Computed values

| crystal | space group | system | method | remark | result |
|---|---|---|---|---|---|
| Co₂Pd | P6̄2m | neutral cobalt vacancy (VCo) (next to 6 Co and 6 Pd), 36-atom cell | r2SCAN | - | DOS near E_F (about ±0.4 eV) 0.833 states/eV per atom; spin polarization near E_F -67.91 %; cell spin magnetic moment 47.13 Bohr magnetons; max. atomic spin moment m_s 2.077 Bohr magnetons |
| TaWMo₃N₅ | P3m1 | manganese-for-tungsten substitution (MnW), 1 in 4 | HSE06 | doubtful: it includes the strain energy of another functional's geometry | substitutional energy -1.4 eV |
| HgZn₃SSe₃ | Cm | (010) facet, 10.0 Å film | LDA | - | CBM depth below vacuum 4.6 eV |
| ZrInSb₂ | Amm2 | - | PBEsol | - | volume 24 Å3/atom |
| CoCuIn₂ | P6/mmm | lead-for-indium substitution (PbIn) (next to 6 Cu), 1 in 18 | r2SCAN | - | DOS near E_F (about ±0.4 eV) 0.379 states/eV per atom; spin polarization near E_F -22.20 %; cell spin magnetic moment 13.25 Bohr magnetons; max. atomic spin moment m_s 1.657 Bohr magnetons |
| K2HOBr | P21/m | (100) surface, 6.3 Å film | SCAN | - | CBM depth below vacuum 0.8 eV |
| W₂MoGe₂Si₄ | I4mm | - | rMS-RPBEl | - | DOS near E_F (about ±0.2 eV) 0.104 states/eV per atom |
| Mo₂VO₆ | P4₂/mnm | neutral molybdenum vacancy (Vac_Mo), 36-atom cell | GAM | - | DOS near E_F (about ±0.4 eV) 0.396 states/eV per atom; spin polarization near E_F 32.31 %; cell spin magnetic moment 4.849 Bohr magnetons; max. atomic spin moment m_s 1.503 Bohr magnetons |
| MgRh₂Si | P4/mmm | neutral rhodium-on-magnesium antisite defect (RhMg), 32-atom cell, from the pure elements | PBEsol | - | E_f 1.0 eV |
| M'-LuTaO₄ | P2/c | cadmium-for-lutetium substitution (CdLu), 1 in 4 | PBEsol | - | substitutional energy 8.5 eV |
| D022 TaAl₃ | - | sodium-for-tantalum substitution (NaTa), 1 in 9 | PBEsol | - | DOS near E_F (about ±0.4 eV) 0.221 states/eV per atom |
| Li₃NpO₄ | Fmmm | silver-for-lithium substitution (AgLi) (site 1 of 3), 1 in 12 | HSE06 | - | calculated energy gap between occupied and unoccupied states 2.879 eV; cell spin magnetic moment 8 Bohr magnetons; max. atomic spin moment m_s 1.732 Bohr magnetons |
| In₂MnZr₂S₆ | C2/m | (010) facet, 10.9 Å film | HISS | not the ground state | max. atomic spin moment m_s 4.499 Bohr magnetons |
| ordered Ba₀.₅Sr₀.₅O | P4/mmm | - | PBEsol+D3 | - | compression modulus 87 GPa |
| InSb₂AlAs₄ | I4̄ | - | r2SCAN | - | density ρ 4.787 g/cc; mean nearest-neighbour distance 2.577 Å; unit cell dimension a 6.246 Å; c-axis length 12.18 Å; mean interatomic distance between antimony and its 4 nearest neighbouring atoms 2.819 Å |
| HfZrCGe | P6̄m2 | niobium-for-zirconium substitution (NbZr), 1 in 8 | GAM | - | DOS near E_F (about ±0.4 eV) 0.319 states/eV per atom |